At the transition-state theory on HSE06-D3(BJ)//r2SCAN+rVV10 with a ωB97M-V cluster correction level, the etch step (*O)2Si(OH)2 + H2O(g) → (*O)Si(OH)3 + *OH (H2O breaking the Si-O back bond, with a neighbouring group of the surface as the proton's relay; once the site has reacted with 1 H2O) on amorphous SiO$_{2}$ with 1.4 × 10¹⁴ free OH groups/cm² (scission of the 1.63 Å bond at the Si with starting Si-O bonds of 1.61, 1.62, 1.63 and 1.63 Å, in-plane cell area 1.45 nm²) (remark: r2SCAN+rVV10 missed its lab check on barriers; one patch of a glass that a learned potential made; one site of one small amorphous model; the surface is metastable, as it has a lower form) shows a log10 reaction rate (s⁻¹ per free site, from gas, 1 Torr, 25 °C) of -33.5, a log10 reaction rate (s⁻¹ per free site, from gas, 1 Torr, 250 °C) of -18.3, a log10 reaction rate (s⁻¹ per free site, from gas, 1 Torr, 600 °C) of -10.2, a log10 of the forward rate constant (s⁻¹) at 25 °C, starting from the adsorbed reactant of -30.7, a log10 of the forward rate constant (s⁻¹) at 250 °C, starting from the adsorbed reactant of -11.9 and a log10 of the forward rate constant (s⁻¹) at 600 °C, starting from the adsorbed reactant of -2.0.

At the transition-state theory on HSE06-D3(BJ)//r2SCAN+rVV10 level, the etch step Br2(g) → Br (on a further Br) + Br (on the site's neighbour Br and a further Br), with none of the surface's bonds parted (the first reaction of Br2 near the Ge-Ge back bond of (*Ge)3GeBr) on slab of Ge(111) whose top-layer atoms are each capped with one Br (lateral cell size: 1.25 nm²) (remark: r2SCAN+rVV10 missed its lab check on barriers; a lower path may exist; another bond may react more easily) shows a log10 reaction rate (s⁻¹ per free site, from gas, 1 Torr, 25 °C) of -34.6, a log10 reaction rate (s⁻¹ per free site, from gas, 1 Torr, 250 °C) of -18.9, a log10 reaction rate (s⁻¹ per free site, from gas, 1 Torr, 600 °C) of -10.4, a log10 of the forward rate constant (s⁻¹) at 25 °C, starting from the adsorbed reactant of -28.1, a log10 of the forward rate constant (s⁻¹) at 250 °C, starting from the adsorbed reactant of -10.9 and a log10 of the forward rate constant (s⁻¹) at 600 °C, starting from the adsorbed reactant of -1.8.

At the transition-state theory on ωB97M-V//r2SCAN+rVV10 level, the reaction GeCl2(g) + H* → GeHCl2* (insertion in a surface bond) at a surface Sn atom next to Ge on H-terminated Ge(001)-(2×1) (2.56 nm² simulation cell) (remark: not checked against measurements) shows a base-10 logarithm of the per-site rate (s⁻¹, per free site) of barrier crossing from the gas at 1 Torr and 300 °C of -3.4, a base-10 logarithm of the per-site rate (s⁻¹, per free site) of barrier crossing from the gas at 1 Torr and 400 °C of -2.7, a base-10 logarithm of the per-site rate (s⁻¹, per free site) of barrier crossing from the gas at 1 Torr and 500 °C of -2.2, a base-10 logarithm of the rate constant (s⁻¹) at 300 °C, with the adsorbed state as the initial state of 2.4, a base-10 logarithm of the rate constant (s⁻¹) at 400 °C, with the adsorbed state as the initial state of 3.9 and a base-10 logarithm of the rate constant (s⁻¹) at 500 °C, with the adsorbed state as the initial state of 5.1.

According to transition-state theory on r2SCAN+rVV10, the reaction NH3(g) → NH2* + H* (dissociative adsorption) at the two atoms of the upper terrace's last dimer (bare Si and bare Si) on clean silicon (001) 2×1 surface with SB steps of the rebonded type (4.73 nm² simulation cell) (remark: this method missed its lab check on barriers; the steps were kept buckled, though a level form with spins is lower in some methods) has a base-10 logarithm of the per-site rate (s⁻¹, per free site) of barrier crossing from the gas at 1 Torr and 800 °C of 4.8, a base-10 logarithm of the per-site rate (s⁻¹, per free site) of barrier crossing from the gas at 1 Torr and 1000 °C of 4.5, a base-10 logarithm of the rate constant (s⁻¹) at 400 °C, with the adsorbed state as the initial state of 5.7, a base-10 logarithm of the rate constant (s⁻¹) at 600 °C, with the adsorbed state as the initial state of 7.3, a base-10 logarithm of the rate constant (s⁻¹) at 800 °C, with the adsorbed state as the initial state of 8.3 and a base-10 logarithm of the rate constant (s⁻¹) at 1000 °C, with the adsorbed state as the initial state of 9.0.